We ran PBE+D3(BJ) on CdCl2 (cadmium chloride) (R-3m) and found that its enthalpy of formation is -1.2 eV/atom. When it is measured, the formation enthalpy is -93.6 kcal/mol (CdCl2 type, 298 K). When Fe2PtNi (I4/mmm) is calculated with GGA-PBEsol, the enthalpy of formation is -0.2 eV/atom. We ran vdW-DF2 on ordered Zn0.5Hg0.5I2 (P-4m2) and found that its hole conductivity effective mass (directional harmonic mean) is 0.698 m_e. When TiSiN (I41md) is calculated with GGA-PBE, the electronic DOS in a window of about ±0.2 eV centered on the Fermi energy is 0.632 states/eV per atom, the spin polarisation in the vicinity of the Fermi level is 14.47 % and the highest spin moment of any atom is 0.414 μ_B. When ordered Hf0.25Zr0.25Ti0.5O2 (I-4) (biaxially strained by +1% in the (001) plane) is calculated with GGA-PBE, the out-of-plane strain normal to (001) is -0.767 %. When NaYbS2 (R-3m) (on the lattice of NaYbSe2) is calculated with GGA-PBEsol (remark: without LO-TO splitting), the ω_max(Γ) is 253 cm^-1. We ran PBEsol+D3 on defect chalcopyrite CdGa2Se4 (I-4) and found that its hole conductivity effective mass (directional harmonic mean) is 0.296 m_e. We ran GGA-PBE on Na2MoO4 (sodium molybdate) (Fd-3m) (biaxially strained by -0.75% in the (111) plane) and found that its lowest optical-branch frequency at the BZ center (negative for an imaginary mode) is 110.5 cm^-1, its mean electronic dielectric constant ε_∞ is 2.871, its mean long-wavelength refractive index is 1.694 and its linear birefringence (e-ray index minus o-ray index) is 0.000. In the lab, unstrained Na2MoO4 (Fd-3m) shows a refractive index of 1.714. We ran GGA-PBE on CaIn2SbP (P63mc) and found that its unit-cell edge length a is 4.304 Å, its lattice parameter c is 18.21 Å, its calculated density is 4.803 g/cm^3 and its average distance from each atom to its closest neighbor is 2.827 Å. We ran PBE+U on Sr4V2O7 (Cmce) and found that its magnetization M is 0.0 μB per atom. When ordered In0.5Al0.5N (P3m1) (uniaxially strained by +1% along [0001]) is calculated with GLLB-SC, the calculated minimum direct band gap is 1.939 eV. Measurements on In0.5Al0.5N (alloy, wurtzite, P63mc) find an optical gap of 2.56 eV (film, sputtered on sapphire, degenerate n-type 10^20-10^21 cm-3, Burstein-Moss shifted). When Nb2TiVS8 (Cm) is calculated with DFT-LDA, the magnetization M is 0.0 μB per atom.